[RPBE//r²SCAN+rVV10] F-terminated m-ZrO2(-111) (18.0 F nm⁻²), ligand transfer F* + SOCl2 → Cl* + SOFCl, which hands Cl to a top Zr atom (originally bonded to 5 F and 3 O), 1.33 nm² cell (remark: r2SCAN+rVV10 missed its lab check on barriers; a lower path may exist; the barrier may be largely the molecule's release from another site; the saddle covers only part of the step; the saddle may be that of another motion; the starting site has a lower form; the surface is metastable, as it has a lower form): ΔE‡ relative to the adsorbed state = 0.96 eV, transition-state energy relative to the separated reactants = 1.28 eV
[a mean-field microkinetic model on r²SCAN+rVV10//rev-vdW-DF2 (worse than guessing on published processes)] Mo deposition on an Mo(111) substrate by thermal ALD with sequential exposures to Mo(CO)6 and then HCOOH, doses: 10 Pa for 2 s then 100 Pa for 10 s, with 5 s purges (remark: this model missed its lab check; the model has no sink for the precursor's carbon, so any that stays limits growth; saturation is unsure, as dense layers rebuild the surface; self-limited growth, with solid C favoured; the precursor alone deposits more if its residues can form a compound): net growth per cycle of molybdenum at a deposition temperature of 100 °C = 0.44 atoms/nm²
[binary-encounter-Bethe (BEB) theory on G0W0 levels//ωB97X-D3(BJ)] gaseous In(NCO)2, name: bis(isocyanato)indium (remark: not checked against measurements): k_iz (Maxwellian, T_e = 2 eV) = 2.5e-16 m³/s, k_iz (Maxwellian, T_e = 3 eV) = 2.1e-15 m³/s, k_iz (Maxwellian, T_e = 5 eV) = 1.4e-14 m³/s, k_iz (Maxwellian, T_e = 10 eV) = 8e-14 m³/s
[HSE06-D3(BJ)//r²SCAN+rVV10] otherwise H-passivated Si(001)-2×1 surface with rebonded SB steps, reaction GeCl4(g) → GeCl3* + Cl* (dissociative adsorption) at the two atoms of the upper terrace's last dimer (bare Si and bare Si), 4.73 nm² cell (remark: r2SCAN+rVV10 missed its lab check on barriers): transition-state energy relative to the adsorbed state = 0.17 eV, transition-state energy relative to the separated reactants = -0.35 eV, ΔE‡_rev = 3.03 eV, overall activation energy, largest rise from any state to a later one = 0.17 eV